DFT results

Within rMS-RPBEl, a (010) slab of Ca3Pt4Si2 [#12] (film 8.5 angstroms in thickness) is found to have a work function of 3.42 eV.
A (100) slab of FeIr2 [#12] (film 9.3 angstroms in thickness) was studied in DFT (PBEsol) (remark: not the ground state), where its work function equals 5.21 eV.
Within DFT (LDA), the (010) surface of RbKPt2O4 [Amm2] (7.1 Å film) is found to have a work function of 3.77 eV.
A (11-20) slab of NiCu3Al [#160] (film 5.2 angstroms in thickness) was studied in DFT (r2SCAN) (remark: doubtful), where its work function equals 4.24 eV.
Within DFT (LDA), a sheet of CaGe2P2 [R-3m] (2 layers) (remark: doubtful) is found to have a work function of 4.08 eV.
Within hybrid DFT (HSE06), a (100) slab of YScSb [#129] (film 6.4 angstroms in thickness) is found to have a work function of 3.55 eV.
Within hybrid DFT (HSE06), the (100) surface of Ta2NbMo5 [I4/mmm] (11.2 Å film) is found to have a work function of 4.59 eV.
Within hybrid DFT (HSE06), the (110) surface of HfZr3N4 [P4/mmm] (4.5 Å film) is found to have a work function of 2.64 eV.
Within DFT (r2SCAN), a (0001) slab of ScIr2Ga4 [#166] (film 13.8 angstroms in thickness) is found to have a work function of 4.22 eV.
A (010) slab of Ca2AlSi [#38] (film 6.6 angstroms in thickness) was studied in DFT (r2SCAN), where its work function equals 3.41 eV.
Within MGGAC, a (010) film of Ga2PSb (about 7 Å thick ({11-20} on the underlying hexagonal axes), with In for the outermost Ga) is found to have a work function of 4.37 eV.
Within DFT (r2SCAN), a (100) slab of LaTeSe2O [#129] (film 4.1 angstroms in thickness) is found to have a work function of 3.66 eV.
A (110) slab of ordered SrMg0.5Zn0.5 [#123] (film 5.5 angstroms in thickness) was studied in hybrid DFT (HSE06), where its work function equals 2.61 eV.
Within hybrid DFT (HSE06), a slab cut parallel to the (10-11) plane of IrRh2In4 (thickness ≈ 8 Å, indices referred to the ordered cell, Pb substituted for the outermost In) is found to have a work function of 4.21 eV.
A (100) slab of Ag4Al5 [#139] (film 12.8 angstroms in thickness) was studied in DFT (r2SCAN), where its work function equals 4.21 eV.
Within r²SCAN+D3(BJ), a (110) slab of Ra2LuMoO6 [#225] (film 11.8 angstroms in thickness) is found to have a work function of 2.82 eV.
Within r²SCAN+D3(BJ), the (100) surface of Y2GaSi2 [Immm] (6.0 Å film) is found to have a work function of 3.50 eV.
A (110) slab of Ca3RhSn3 [#12] (film 8.4 angstroms in thickness) was studied in HISS, where its work function equals 2.51 eV.
A (11-20) slab of TiVMo2N4 [#156] (film 4.2 angstroms in thickness) was studied in hybrid DFT (HSE06), where its work function equals 3.73 eV.
Within rMS-RPBEl, a (10-10) slab of Sc3Rh2In3 [#189] (film 12.8 angstroms in thickness) is found to have a work function of 3.31 eV.
A (10-10) film of FePt2 (about 13 Å thick) was studied in SOGGA, where its work function equals 5.14 eV.
A (110) film of TiVCoAl (about 8 Å thick, with Ga for the outermost Al) was studied in DFT (PBEsol), where its work function equals 4.45 eV.
Within rMS-RPBEl, a (11-20) slab of ZrIrAs [#187] (film 10.8 angstroms in thickness) is found to have a work function of 3.91 eV.
The (001) surface of Ti2VC2 [C2/m] (11.0 Å film) was studied in DFT (PBEsol), where its work function equals 3.06 eV.